At the r2SCAN with half a core hole level, a random O atom in amorphous In2O3 (defect-free) (remark: such values missed their lab check; a learned potential made the glass) shows an onset energy E_onset of the O K absorption edge at 0.25 Mb (average of 32 site values, 1 eV broadening, calibrated against the measured ZnO peak) of 531.36 eV, a minimum O K-edge absorption onset over 32 sites (cross-section threshold 0.25 Mb, 1 eV broadening, calibrated to the measured ZnO peak) of 530.85 eV, a 32-site maximum of the O K-shell photoabsorption threshold Eth (0.25 Mb crossing, 1 eV smearing, calibrated to the experimental ZnO peak position) of 531.82 eV, a standard deviation (1σ) of the O K-edge absorption onset over 32 sites of 0.28 eV, a site-averaged O K-edge XANES onset energy (13 sites with 3 In nearest neighbors, 0.25 Mb cross-section criterion, 1 eV broadening, energy scale aligned with the measured ZnO peak) of 531.13 eV and a site-averaged O K-edge XANES onset energy (19 sites with 4 In nearest neighbors, 0.25 Mb cross-section criterion, 1 eV broadening, energy scale aligned with the measured ZnO peak) of 531.52 eV.